Computed values

r2SCAN+D3(BJ) predicts that Rb2VF4 [I4/mmm] ((001) in-plane biaxial strain of -0.5%) has a volume of 16.7 Å³ per atom.